Computed values

formula & space group & theory & unit cell dimension a [Å] & measured \\
\hline
cubic HoPt$_{3}$ & Pm$\bar{3}$m, No. 221 & rev-vdW-DF2 & 4.082 & a = 4.058 Å (ordered Cu3Au type) \\